Simulation summary

With r2SCAN + spin-orbit coupling, we obtain for Cs2LaAcO4 in P2/m a r2SCAN+SOC band gap of 2.52 eV.

Calculations on Nb₃Te₄Se₂ in P3m1 with r2SCAN+rVV10 yield a magnetization M of 0.00 μB per atom.

With r2SCAN+rVV10, we obtain for IrPtSe₄ in P2/m a bulk resistivity times mean free path along the axis where the product is largest of 35.5 ×10⁻¹⁶ Ω m².

Calculations on Sn₂Y₆TeSe₃ in C2/m with r2SCAN+rVV10 yield an absorption cross section per unit volume of a small sphere in water from 400 to 700 nm of 18 μm²/μm³ and an absorption cross section per unit volume of a small sphere in water from 700 to 1350 nm of 10 μm²/μm³.

Calculations on bismuth niobate (BiNbO₄) in C2/c with r2SCAN shifted to the HSE06 gap + spin-orbit coupling yield an absorption threshold for vertical transitions at α = 1 μm⁻¹ of 3.30 eV, a calculated absorption edge offset above Eg of 0.18 eV, an absorption threshold for vertical transitions at α = 10 μm⁻¹ of 3.49 eV, an α_dir(589 nm) of 0.00 per μm and an ideal solar cell efficiency η (thickness L = 0.5 μm, direct absorption) of 2.1 %.

Calculations on PtMg₈Si₂ in C2/m with r2SCAN meta-GGA yield an absorptive part ε2 of the interband dielectric function averaged from 800 to 2500 nm of 34.

Calculations on K2CoWO2(PO4)2 in P41212 with r2SCAN+U yield a convex hull distance ΔE_hull of 0.0 meV atom⁻¹ and a crystal density of 3.94 g/cm³.

Calculations on Sn₂Ga₃IrSc₃ in P-62m with r2SCAN meta-GGA yield a L* of 76, an a* of 3, a colour coordinate b* of -5 and a chroma (C*ab) of 6.

Calculations on KRbAs₂S₄ in C2 with r2SCAN+rVV10 yield a mean Bader basin volume V_Bader of Rb of 27.9 Å3, a mean Bader basin volume V_Bader of K of 22.8 Å3, a mean Bader basin volume V_Bader of As of 23.6 Å3 and a mean Bader basin volume V_Bader of S of 33.2 Å3.

Calculations on AlHTe in P1 with r2SCAN+rVV10 yield a hole DOS effective mass of 4.4 m0, a VB effective density of states at 300 K of 2.3e+20 cm⁻³ and an energy offset between the first and second valence bands of 0.49 eV.

With r2SCAN meta-GGA, we obtain for NiHf₂Si in P2₁/m a Hf 5d partial density of states at the Fermi level per eV per Hf atom of 0.80, a Ni 3d partial density of states at the Fermi level per eV per Ni atom of 0.45 and a Si 3p partial density of states at the Fermi level per eV per Si atom of 0.19.

Calculations on RbAgSrI4 in P21/m with r2SCAN+rVV10 yield a calculated electronic band gap of 3.38 eV.

Calculations on MoNb₂Mg₂O₈ in C2/c with r2SCAN+U yield a me* along a of 5.6 m0, an electron effective mass me* along the b direction of 5.9 m0 and an effective electron mass along c* of 8.1 m0.

Calculations on NiInPaS3 in Cmcm with r2SCAN meta-GGA yield a magnitude of the In quadrupole coupling constant of 30.5 MHz and a highest In NQR frequency of 5.01 MHz.

With r2SCAN meta-GGA, we obtain for PdCo₂Nb₂ in P4/mbm a magnetization M of 0.00 μB per atom.

Calculations on Pt₉MnY₂ in P4/mmm with r2SCAN meta-GGA yield a bulk resistivity times mean free path along the axis where the product is largest of 17.4 ×10⁻¹⁶ Ω m² and a degree of transport spin polarisation of -5 %.

With r2SCAN meta-GGA, we obtain for AgPd₂W in P4/mmm a width of the photon-energy range with hyperbolic dispersion of 0.00 eV and an absorptive part ε2 of the interband dielectric function averaged from 800 to 2500 nm of 40.

With r2SCAN+U, we obtain for MoLaBa₂O₆ in C2/m an effective mass of holes in a direction inclined at 9° to [10−1] of 4.3 m0, a b-axis hole effective mass of 4.5 m0 and an effective mass of holes in a direction inclined at 25° to [101] of 16 m0.

With r2SCAN+U, we obtain for Mn₇SbO₁₂As in Imma a me* along a of 0.37 m0, an electron effective mass me* along the b direction of 0.38 m0 and a me*[001] of 0.40 m0.

With r2SCAN+rVV10, we obtain for ScAsS3 in Pnma a density-of-states mass of conduction electrons of 2.2 m0, an electron effective density of states (Nc) at 300 K of 8e+19 cm⁻³, an energy separation between the two lowest conduction bands of 0.00 eV, a hole eff. mass of 1.2 m0, a hole DOS effective mass of 1.8 m0 and a VB effective density of states at 300 K of 6.1e+19 cm⁻³.

With r2SCAN meta-GGA, we obtain for IrZr₃ in Cmcm a free-carrier plasma frequency of 3.12 eV, an RMS Fermi velocity of 2.63 ×10⁵ m/s, a λ × ρ0 of 15.2 ×10⁻¹⁶ Ω m², a smallest intraband plasma frequency of 2.72 eV, a largest principal plasma frequency of 3.72 eV and a ρλ product along the best axis of 12.4 ×10⁻¹⁶ Ω m².

With r2SCAN meta-GGA, we obtain for Rh₂RuLaB in P4/mmm a magnitude of the Ru quadrupole coupling constant of 106 MHz, a highest Ru NQR frequency of 31.8 MHz, a rhodium electric field gradient (Vzz) of -6.02 ×10²¹ V/m², an asymmetry parameter of the electric field gradient at Rh of 0.52, a boron electric field gradient (Vzz) of -0.21 ×10²¹ V/m² and an asymmetry parameter of the electric field gradient at B of 0.00.

Calculations on α-sodium carbonate with r2SCAN meta-GGA yield an average Bader charge of Na of 0.90 e, an average Bader charge of C of 2.33 e and an average Bader charge of O of -1.38 e.

Calculations on Ir₂CoScB in P4/mmm with r2SCAN meta-GGA yield a L* of 76, an a* of -4, a colour coordinate b* of -4 and a chroma (C*ab) of 6.